r2SCAN gives the (21-33) twin boundary in WC-type MoP (remark: not checked against measurements) a grain boundary energy of 1.585 J/m² and an excess volume per area of 0.27 Å.

r2SCAN predicts that the Σ59 (553)[1-10] symmetric tilt grain boundary in CsCl-type RuAl (remark: not checked against measurements) has a grain boundary energy of 1.498 J/m² and an excess volume per area of 0.27 Å.

r2SCAN predicts that the (323) twin boundary in C11b MoSi2 (remark: not checked against measurements) has a grain boundary energy of 1.645 J/m² and an excess volume per area of 0.18 Å.

PBEsol gives the Σ3 (111)[1-10] symmetric tilt grain boundary in bcc Fe (remark: the same calculation in r2SCAN missed its lab check; a lower structure may exist; the boundary has opposed moments) a grain boundary energy of 1.898 J/m².

PBEsol gives the Σ59 (553)[1-10] symmetric tilt grain boundary in fcc Al (remark: the same calculation in r2SCAN missed its lab check) a grain boundary energy of 0.516 J/m².

PBEsol gives the Σ21 (111) twist grain boundary in fcc Cu (remark: the same calculation in r2SCAN missed its lab check) a grain boundary energy of 0.424 J/m².

PBEsol predicts that the (104)[010] symmetrical tilt grain boundary in C11b WSi2 (remark: not checked against measurements) has a grain boundary energy of 1.838 J/m².

RPBE gives the Σ13(510)[001] symmetric tilt GB in fcc Rh (remark: the same calculation in r2SCAN missed its lab check) a grain boundary energy of 1.430 J/m².

PBEsol predicts that the Σ73 (11 -3 4)[11-2] symmetric tilt grain boundary in bcc Ta (remark: the same calculation in r2SCAN missed its lab check; a lower structure may exist; may depend on the cell's size) has a grain boundary energy of 1.407 J/m².

PBEsol gives the (31-41) twin–matrix interface in WC-type WC (remark: not checked against measurements) a grain boundary energy of 3.724 J/m².

r2SCAN gives the Σ17 (410)[001] symmetric tilt grain boundary in fcc Ag (remark: this method missed its lab check) a grain boundary energy of 0.558 J/m² and an excess volume per area of 0.37 Å.

r2SCAN gives the asymmetric 26.5° grain boundary (7 -12 4)/(-13 -6 2) (Σ19) in fluorite CoSi2 (remark: not checked against measurements) a grain boundary energy of 1.16 J/m².

r2SCAN gives the (20-23)[1-210] symmetric tilt GB in hcp Zr (remark: this method missed its lab check) a grain boundary energy of 0.572 J/m² and an excess volume per area of 0.04 Å.

RPBE gives the (21-31) twin boundary in WC-type TaN (remark: not checked against measurements) a grain boundary energy of 2.483 J/m².

PBEsol predicts that the Σ9 (552)/(-1-12)[1-10] asymmetric tilt grain boundary in CsCl-type IrAl (remark: not checked against measurements) has a grain boundary energy of 1.602 J/m².

PBEsol predicts that the Σ51 (551)[1-10] symmetric tilt grain boundary in bcc Mo (remark: the same calculation in r2SCAN missed its lab check) has a grain boundary energy of 1.749 J/m².

r2SCAN gives the Σ73 (981)[-111] symmetric tilt grain boundary in bcc W (remark: this method missed its lab check) a grain boundary energy of 1.942 J/m² and an excess volume per area of 0.16 Å.

r2SCAN gives the Σ3 (110) twist grain boundary in diamond-cubic C (remark: not checked against measurements) a grain boundary energy of 4.327 J/m² and an excess volume per area of 0.10 Å.

PBEsol gives the Σ21 coincidence site lattice (541)[-111] symmetric tilt boundary in face-centred cubic Au (remark: the same calculation in r2SCAN missed its lab check; may depend on the cell's size) a grain boundary energy of 0.492 J/m².

RPBE predicts that the Σ17 (223)/[1-10] symmetric tilt GB in B1-TaC (remark: not checked against measurements) has a grain boundary energy of 2.090 J/m².

PBEsol predicts that the Sigma 25 (430)[001] symmetric tilt CSL boundary in Nb (BCC) (remark: the same calculation in r2SCAN missed its lab check; may depend on the cell's size) has a grain boundary energy of 0.775 J/m².

PBEsol gives the Σ51 (551)[1-10] symmetric tilt grain boundary in rock-salt MgO (remark: not checked against measurements; a lower structure may exist) a grain boundary energy of 1.800 J/m².

r2SCAN predicts that the Σ13 (320)[001] symmetric tilt grain boundary in L12 Al3Sc (remark: not checked against measurements; a lower structure may exist) has a grain boundary energy of 0.953 J/m² and an excess volume per area of 0.49 Å.

PBEsol predicts that the (11-26)[1-100] symmetric tilt grain boundary in hcp Ti (remark: the same calculation in r2SCAN missed its lab check; a lower structure may exist; may depend on the cell's size) has a grain boundary energy of 0.700 J/m².